Computed values

Q: What does PBEsol on HSE06 geometries give for a Tc-on-Al substitution in alpha-Al2O3 in R-3c, rhombohedral (charge 0, spin 1, about C1 symmetry, nucleus: Tc with 6 O at 2.00 to 2.06 Å, part of the defect and with the most spin) (remark: transition-metal guests' couplings missed their lab check; the orbital term is left out, and may be large)?
A: The isotropic ⁹⁹Tc hyperfine coupling a is -237 MHz and the technetium-99 anisotropic hyperfine coupling b (A∥ = a + 2b) is 71.7 MHz.